HSEsol gives ScInSSe (space group R3m) a calculated smallest direct gap of 1.940 eV.

HSE06+D3(BJ) gives Ag₂Cl₆Zr (space group R3̄, No. 148) (+1% biaxial strain in the (0001) plane) a calculated smallest direct gap of 4.241 eV, an energy relative to the unstrained cell of 0.624 meV/atom and a mean in-plane stress, positive in tension of 0.433 GPa.

MACE-MPA-0+D3(BJ) (machine-learned potential) predicts that GeO₂SnSr₆ (space group Fm3̄m, No. 225) has a shear modulus (Hill average) of 40.67 GPa, a Young's modulus (Hill average) of 96.17 GPa, a highest zone-centre vibration of the computed cell of 323.1 cm⁻¹, a Poisson's ratio (Hill average) of 0.182, a longitudinal speed of sound in a polycrystal of 4.651 km/s and a transverse speed of sound in a polycrystal of 2.900 km/s.

hybrid DFT (HSE06) gives Cd₄Se₃SnTe₂ (space group R3m, No. 160) (on the lattice of Pb4SnSe3Te2) (remark: doubtful: a control may not isolate what it is meant to, or may not be quite as described) a calculated band gap of 0.69 eV.

DFT (r2SCAN) gives AsBiO₆Sr (space group P312, No. 149) (-1.2% biaxial strain in the (0001) plane) an energy relative to the unstrained cell of 3.735 meV/atom and a mean in-plane stress, positive in tension of -3.536 GPa.

DFT (r2SCAN) gives As₃Ga₂In₂Sb (space group P3m1, No. 156) (+0.5% biaxial strain in the (0001) plane) an energy relative to the unstrained cell of 0.520 meV/atom and a mean in-plane stress, positive in tension of 0.608 GPa.

DFT (PBEsol) gives CaPbS₄Sr₂ (space group P2/m, No. 10) a transverse speed of sound in a polycrystal of 2.748 km/s and an elastic Debye temperature of 309.0 K.

DFT (PBEsol) predicts that Al₂Co₃Cu (space group P4mm, No. 99) (-1.5% biaxial strain in the (001) plane) has a lowest optical phonon at the zone centre (negative if imaginary) of 138.6 cm⁻¹.

r²SCAN+D3(BJ) gives InGa3Te2S2 (space group P3m1) (at 1.5 GPa) a volume of 25.7 Å³/atom.

DFT (r2SCAN) gives Ca2SnF8 (space group C2/m) (+0.75% shear strain between [010] and [001]) a static dielectric constant of 7.1.

DFT (PBEsol) predicts that Hf₂Si (space group I4/mcm, No. 140) has a lowest optical phonon at the zone centre (negative if imaginary) of 108.9 cm⁻¹.

PET-OMAD-S (machine-learned potential) predicts that NOSb (space group I2₁2₁2₁, No. 24) (remark: without LO-TO splitting) has a highest zone-center phonon of 817 cm-1.

DFT (PBEsol) gives O₆Sb₂SnSr (space group R3, No. 146) (+4.5% uniaxial strain along [0001], other dimensions held) a static dielectric constant of 8.3.

hybrid DFT (HSE06) gives AgGaMgTe₃ (space group Cm, No. 8) an electron effective mass of 0.14 m_e.

optB88-vdW+SOC predicts that Ag₂Ca₄CoCuN₂ (space group I4/mmm, No. 139) has a density of states within about 0.2 eV of the Fermi level of 0.488 states/eV per atom, a largest spin moment on one atom of 1.243 μB and a largest orbital moment on one atom, in size of 0.052 μB.

DFT (LDA) predicts that C₂INO (space group P1̄, No. 2) (at 2 GPa) has a calculated smallest direct gap of 1.581 eV.

DFT (PBEsol) gives BaZnAsF (space group P4/nmm) (remark: doubtful: the k-mesh, or the interpolation on it, may be too coarse) a lowest optical phonon at the zone centre (negative if imaginary) of 37.03 cm⁻¹.

MACE-MPA-0 (machine-learned potential) predicts that BaO₆Se₂Sr (space group R3̄, No. 148) (+1% uniaxial strain along [1-100]) has an energy relative to the unstrained cell of 0.319 meV/atom and a uniaxial stress, positive in tension of 0.548 GPa.

DFT (r2SCAN) predicts that Li₃S₃Sc₂Te₃Y (space group P31m, No. 157) (remark: doubtful) has an electron effective mass of 1.55 m_e.

DFT (r2SCAN) predicts that Ag₂FeS₄Si (space group Fmm2, No. 42) has an electron effective mass of 2.06 m_e.

DFT (LDA) gives AlIn₄P₃Sb₂ (space group Imm2, No. 44) a formation energy of -0.18 eV/atom.

hybrid DFT (HSE06) gives CdPbSeTe (space group P3m1, No. 156) a calculated smallest direct gap of 1.825 eV.

HSEsol gives Ag₃P₁₁ (space group Cm, No. 8) a calculated band gap of 1.37 eV.

PET-OMat-S+D3(BJ) (machine-learned potential) gives C₇Hf₅Ti₂ (space group R3m, No. 160) a formation energy of -0.31 eV/atom.